Computed values

When the (11-20) rhombohedral Rb1 S2 Sc1 surface (R-3m) (5.7 Å film) is calculated with HSE06 hybrid DFT, the mean distance to the nearest neighbour is 2.692 Å, the distance between the film's outermost nuclei is 4.888 Å and the shortest distance between two atoms is 2.412 Å.